Calculated properties

Within HSE06, Co5Al3 (space group P3m1, trigonal) (on the lattice of Cu5Al3) is found to have a calculated band gap E_g of 0.00 eV.